- φ-In2Ag, P = 0.5 GPa: r²SCAN (remark: without LO-TO splitting) highest-frequency Γ mode without LO–TO splitting 166 1/cm
- CrTi2 [Cmcm, No. 63], P = 2 GPa: r²SCAN (remark: without LO-TO splitting) highest-frequency Γ mode without LO–TO splitting 284 1/cm
- IrAsTe [Pmn21, No. 31], +2% (100) biaxial strain: PBEsol (remark: without LO-TO splitting) highest-frequency Γ mode without LO–TO splitting 255 1/cm
- ZnInY4 [P4/mmm, No. 123], constrained to the Y4AuZn lattice: HSE06 (remark: without LO-TO splitting) highest-frequency Γ mode without LO–TO splitting 151 1/cm
- SnLi2MgSSe3 [Cm, No. 8]: PBEsol (remark: without LO-TO splitting) highest-frequency Γ mode without LO–TO splitting 376 1/cm
- Hf5Ta2 [I4/mmm, No. 139]: HSE06 (remark: without LO-TO splitting) highest-frequency Γ mode without LO–TO splitting 170 1/cm
- HfNI [P4/nmm], on the lattice of ThNI: MACE-MPA-0+D3(BJ) (machine-learned potential) (remark: without LO-TO splitting) highest-frequency Γ mode without LO–TO splitting 502 1/cm
- AlGa3As3Sb [R3m, No. 160], sheared by +3.6% between the [0001] and [1-100] axes: PBEsol (remark: without LO-TO splitting) highest-frequency Γ mode without LO–TO splitting 339 1/cm
- Au4Sc [I4/m, No. 87], +1.6% uniaxial deformation along [110]: r²SCAN (remark: without LO-TO splitting) highest-frequency Γ mode without LO–TO splitting 215 1/cm
- Ba3P2Se8 [R-3m, No. 166]: SevenNet-0 (machine-learned potential) (remark: without LO-TO splitting) highest-frequency Γ mode without LO–TO splitting 333 1/cm
- InCuCd2S4 [I-42m, No. 121]: PET-MAD-S 1.6 (machine-learned potential) (remark: without LO-TO splitting) highest-frequency Γ mode without LO–TO splitting 307 1/cm
- HfIr [P4/mmm], on the lattice of NbIr: SevenNet-l3i5 (machine-learned potential) (remark: without LO-TO splitting) highest-frequency Γ mode without LO–TO splitting 154 1/cm
- Te2Se [R3m, No. 160], P = 1.5 GPa: rev-vdW-DF2 (remark: without LO-TO splitting) highest-frequency Γ mode without LO–TO splitting 198 1/cm
- Hg2MgO3 [Pmm2, No. 25]: PBEsol (remark: without LO-TO splitting) highest-frequency Γ mode without LO–TO splitting 556 1/cm
- Ga2YLaGe2 [P-3m1, No. 164]: PBEsol (remark: without LO-TO splitting) highest-frequency Γ mode without LO–TO splitting 260 1/cm
- magnesium boronitride [P4/mmm, No. 123], P = 5 GPa: LDA (remark: without LO-TO splitting) highest-frequency Γ mode without LO–TO splitting 1795 1/cm